## C on Si's site near the interface of SiO2 on the polar faces of 4H-SiC, 5.2 Å into the amorphous SiO2 from interface 2, the C face, (000-1), of 4H-SiC against SiO2, at a site bonded to 4 O
HISS results
remark: one site in one model; not converged with the cell's size; the same calculation in HSE06 missed its lab check
effective correlation energy U (charge -1): -3.06 eV

## interstitial H near the interface of HfO2/SiO2 on Si(110), 1.8 Å into the amorphous SiO2 from interface 1, the upper (110) face of Si against SiO2, bonded to 1 O at charge +1, bonded to 1 Hf + 1 Si at charge -1
TASK results
remark: one site in one model; the H stays a proton, with its electrons on the stack's own atoms; its depth differs with its charge; the same calculation in HSE06 missed its lab check
effective correlation energy U (charge 0): -1.23 eV

## interstitial O near the interface of amorphous HfO2 on amorphous Al2O3, 1.9 Å into the amorphous Al2O3 from interface 1, bonded to 1 Al + 2 Hf at charge +2, bonded to 2 Al + 1 Hf at charge -2
HISS results
remark: one site in one model; the defect moves or rebonds away from this site; not converged with the cell's size; its depth differs with its charge; the same calculation in HSE06 missed its lab check
effective correlation energy U (charge -1): -1.30 eV

## interstitial H near the interface of Al2O3 on Al0.25Ga0.75N(0001), 4.6 Å into the amorphous Al2O3 from interface 2, the N face, (000-1), of Al0.25Ga0.75N against Al2O3, bonded to 1 O at charge +1, bonded to 1 Al at charge -1
TASK results
remark: one site in one model; its depth differs with its charge; the same calculation in HSE06 missed its lab check
effective correlation energy U (charge 0): -3.71 eV

## interstitial O in the HfO2/Ge(001) interface region, 1.1 Å into the Ge from interface 1, the upper (001) face of Ge against HfO2, bonded to 2 Ge at charge +2, bonded to 1 Ge + 1 Hf at charge -2
HISS results
remark: one site in one model; includes a wider rearrangement of the stack; not converged with the cell's size; the same calculation in HSE06 missed its lab check
effective correlation energy U (charge +1): -0.56 eV

## O2 molecule at an interstitial site in amorphous InGaZnO with an In:Ga:Zn ratio of 2:1:1, located by a void, where at net charge 0 it sits as triplet molecular O2, one end forming a 2.56 Å In–O bond and the other O free of metal bonds
DD-PBE0 results
remark: a learned potential made the glass; not checked against measurements, and a related check on crystals missed; one site in one model
effective correlation energy U: 0.31 eV

## As vacancy near the As-terminated In0.5Ga0.5As(001)/Al2O3 interface, distance into In0.5Ga0.5As from interface 1 of 6.8 Å, interface 1 being the upper (001) face of In0.5Ga0.5As with As termination, against Al2O3, neighbours 2 Ga + 2 In
DFT (r2SCAN) results
remark: one site in one model; the defect moves or rebonds away from this site; includes a wider rearrangement of the stack; not converged with the cell's size; the same calculation in HSE06 missed its lab check
effective correlation energy U (charge -2): -0.28 eV

## Ga vacancy near the interface of coherently strained Al0.25Ga0.75N on GaN(0001), interface 2: N-polar GaN(000-1) against Al0.25Ga0.75N, site 1.6 Å into GaN with 4 N neighbours
HISS results
remark: one site in one model; the defect moves or rebonds away from this site; the same calculation in HSE06 missed its lab check
effective correlation energy U (charge +3): 1.16 eV

## O interstitial near the amorphous Al2O3/bixbyite In2O3(001) interface, 2.7 Å into the amorphous Al2O3 from interface 2, bonded to 1 Al + 1 In + 1 O at charge +2, bonded to 3 Al at charge -2
DFT (r2SCAN) results
remark: one site in one model; the defect moves or rebonds away from this site; its depth differs with its charge; the same calculation in HSE06 missed its lab check
effective correlation energy U (charge 0): 1.36 eV

## As vacancy in the interfacial region of pseudomorphic Al0.25Ga0.75As on GaAs(001), d = 6.4 Å from interface 1 into GaAs, NN: 4 Ga
TASK results
remark: one site in one model; the same calculation in HSE06 missed its lab check
effective correlation energy U (charge +2): -0.33 eV
effective correlation energy U (charge +1): 1.06 eV
effective correlation energy U (charge 0): -0.10 eV

## V_Ge near the interface of HfO2/SiO2 on Si0.75Ge0.25(001) strained to Si, Si0.75Ge0.25 side of interface 4 (lower (001) face, against SiO2), 7.3 Å deep, coordinated by 1 Ge + 3 Si
hybrid DFT (HSE06) results
remark: one site in one model; the defect moves or rebonds away from this site; not converged with the cell's size; this method missed its lab check
effective correlation energy U (charge -1): 0.31 eV

## substitutional N on the O site near the interface of SiO2 on the polar faces of Al0.25Ga0.75N, a-SiO2, 2.2 Å from interface 1 on metal-polar Al0.25Ga0.75N(0001), site with 2 Si neighbours
HISS results
remark: one site in one model; includes a wider rearrangement of the stack; the same calculation in HSE06 missed its lab check
effective correlation energy U (charge +1): 0.41 eV
effective correlation energy U (charge 0): 0.39 eV
effective correlation energy U (charge -1): 3.56 eV

## interstitial O at the interfaces of SiO2 on both polar surfaces of GaN, 0.2 Å into the GaN from interface 1, the Ga face, (0001), of GaN against SiO2, bonded to 4 Ga at charge +2, bonded to 3 Ga at charge -2
TASK results
remark: one site in one model; not converged with the cell's size; its depth differs with its charge; the same calculation in HSE06 missed its lab check
effective correlation energy U (charge -1): 1.09 eV

## an O vacancy near the interface of HfO2 on GaAs(110), 5.4 Å into the amorphous HfO2 from interface 1, the upper (110) face of GaAs against HfO2, at a site bonded to 3 Hf
hybrid DFT (HSE06) results
remark: one site in one model; not converged with the cell's size; a lower structure may be missing; this method missed its lab check
effective correlation energy U (charge +1): -0.07 eV

## interstitial H in the Si3N4/Si(111) interface region, interface 1, 0.3 Å deep in Si, 1 bonded N neighbours when charged +1, 1 bonded Si when charged -1
DFT (r2SCAN) results
remark: one site in one model; its depth differs with its charge; the same calculation in HSE06 missed its lab check
effective correlation energy U (charge 0): -0.17 eV

## interstitial H near the interface of Hf0.5Zr0.5O2/SiO2 on Si(001), within the amorphous SiO2 layer, 1.3 Å from its boundary with the upper (001) face of Si (interface 1), q = +1: bound to 1 Si, q = -1: bound to 1 Si
DFT (r2SCAN) results
remark: one site in one model; its rebonding leaves an atom further out short of a bond; not converged with the cell's size; its depth differs with its charge; the same calculation in HSE06 missed its lab check
effective correlation energy U (charge 0): 0.19 eV

## interstitial O near the interface of amorphous HfO2 on amorphous InGaZn4O7, 0.3 Å into the amorphous HfO2 from interface 2, bonded to 1 O at charge +2, bonded to 1 Hf + 1 In + 1 Zn at charge -2
DFT (r2SCAN) results
remark: one site in one model; includes a wider rearrangement of the stack; the defect moves or rebonds away from this site; not converged with the cell's size; the same calculation in HSE06 missed its lab check
effective correlation energy U (charge -1): -0.26 eV

## In on As's site near the interface of HfO2 on In-terminated InAs(001), 8.2 Å into the InAs from interface 1, the upper cation-terminated (001) face of InAs against HfO2, at a site bonded to 4 In
HISS results
remark: one site in one model; includes a wider rearrangement of the stack; not converged with the cell's size; the same calculation in HSE06 missed its lab check
effective correlation energy U (charge +2): 0.25 eV

## S_O near the a-Al2O3/monolayer MoS2 interface, site in the amorphous Al2O3 film, 3.6 Å off interface 1, CN = 3 (Al)
r2SCAN+rVV10 results
remark: one site in one model; includes a wider rearrangement of the stack; not converged with the cell's size; the same calculation in HSE06 missed its lab check
effective correlation energy U (charge +1): -0.33 eV

## single Si vacancy in the near-interface region of Al2O3 on (001)-oriented Si, 3.0 Å into the Si from interface 2, the lower (001) face of Si against Al2O3, at a site bonded to 4 Si
HISS results
remark: one site in one model; includes a wider rearrangement of the stack; a broken-symmetry spin state; the same calculation in HSE06 missed its lab check
effective correlation energy U (charge -1): 0.18 eV

## interstitial O near the interface of amorphous Al2O3 on amorphous In3GaZn2O8, 3.4 Å into the amorphous In3GaZn2O8 from interface 2, bonded to 1 In + 1 O + 1 Zn at charge 0, bonded to 1 In + 2 Zn at charge -2
DFT (r2SCAN) results
remark: one site in one model; the defect moves or rebonds away from this site; not converged with the cell's size; its depth differs with its charge; the same calculation in HSE06 missed its lab check
effective correlation energy U (charge -1): -0.87 eV

## O interstitial in amorphous In-Ga-O (In:Ga = 1:1), where the defect of charge 0 is a peroxide species, first O coordinated to Ga at 1.90 Å and In at 2.18 and 2.53 Å, second to In at 2.13 and 2.43 Å
DD-PBE0 results
remark: a learned potential made the glass; not checked against measurements, and a related check on crystals missed; a single hole may be bound too weakly; one site in one model; a lower form of another sort isn't counted
effective correlation energy U: -0.93 eV

## interstitial-type In defect near the boundary of non-crystalline HfO2 on non-crystalline In3GaZn2O8, 5.3 Å into the amorphous HfO2 from interface 1, bonded to 6 O at charge +3, bonded to 1 Hf + 4 O at charge +1
hybrid DFT (HSE06) results
remark: one site in one model; includes a wider rearrangement of the stack; the defect moves or rebonds away from this site; not converged with the cell's size; its depth differs with its charge; this method missed its lab check
effective correlation energy U (charge +2): -0.58 eV

## N on O's site in amorphous Ga-Zn oxide (Ga:Zn = 1:2), mean over sites
DD-PBE0 results
remark: a learned potential made the glass; not checked against measurements, and a related check on crystals missed; a single hole may be bound too weakly
effective correlation energy U: 0.31 eV

## interstitial-type O defect near the boundary of non-crystalline ZrO2 on non-crystalline SiO2, z = 0.8 Å into a-ZrO2 (z = 0 at interface 1), nearest bonded atoms 2 O at q = +2 and 3 Zr at q = -2
TASK results
remark: one site in one model; the defect moves or rebonds away from this site; not converged with the cell's size; its depth differs with its charge; the same calculation in HSE06 missed its lab check
effective correlation energy U (charge +1): 0.16 eV
effective correlation energy U (charge 0): 1.23 eV
effective correlation energy U (charge -1): -1.18 eV

## N on O's site near the interface of amorphous Al2O3 on amorphous InGaZnO4, 1.8 Å into the amorphous InGaZnO4 from interface 2, at a site bonded to 2 In + 2 Zn
hybrid DFT (HSE06) results
remark: one site in one model; this method missed its lab check
effective correlation energy U (charge 0): 0.00 eV

## V_Si near the interface of Al2O3 on the 4H polytype of SiC, (0001) face, Si-terminated (0001) 4H-SiC/Al2O3 interface 1, site 3.3 Å from it on the 4H-SiC side, bonded to 4 C
TASK results
remark: one site in one model; the defect moves or rebonds away from this site; the same calculation in HSE06 missed its lab check
effective correlation energy U (charge +1): 0.77 eV
effective correlation energy U (charge 0): -0.71 eV
effective correlation energy U (charge -1): 0.71 eV

## O-vacancy defect near the interface of an amorphous Al2O3 film on amorphous SiO2, site in the amorphous Al2O3 film, 3.2 Å off interface 2, CN = 3 (Al)
HISS results
remark: one site in one model; not converged with the cell's size; the same calculation in HSE06 missed its lab check
effective correlation energy U (charge 0): 2.78 eV

## an O vacancy near the interface of amorphous SiO2 on β-Ga2O3(-201), 2.9 Å into the β-Ga2O3 from interface 1, at a site bonded to 4 Ga
HISS results
remark: one site in one model; the same calculation in HSE06 missed its lab check
effective correlation energy U (charge 0): 1.89 eV

## O-vacancy defect near the interface of an amorphous ZrO2 film on amorphous Al2O3, interface 1, depth 0.1 Å into a-Al2O3, CN(Al) = 2, CN(Zr) = 1
hybrid DFT (HSE06) results
remark: one site in one model; this method missed its lab check
effective correlation energy U (charge 0): 1.18 eV
effective correlation energy U (charge -1): 0.55 eV

## interstitial O near the interface of orthorhombic Hf0.5Zr0.5O2(100) on amorphous SiO2, 0.4 Å into the orthorhombic Hf0.5Zr0.5O2 from interface 2, bonded to 1 Hf + 1 Si + 1 Zr at charge +2, bonded to 1 Hf + 1 Si + 1 Zr at charge -2
hybrid DFT (HSE06) results
remark: one site in one model; its rebonding leaves an atom further out short of a bond; the defect moves or rebonds away from this site; its depth differs with its charge; this method missed its lab check
effective correlation energy U (charge +1): 0.28 eV

## a Si vacancy near the interface of SiO2 on Si(111), 7.8 Å into the Si from interface 2, at a site bonded to 4 Si
TASK results
remark: one site in one model; a nearby site is lower; a lower state of another sort isn't counted; the same calculation in HSE06 missed its lab check
effective correlation energy U (charge +1): 0.15 eV
effective correlation energy U (charge 0): 0.90 eV
effective correlation energy U (charge -1): 0.13 eV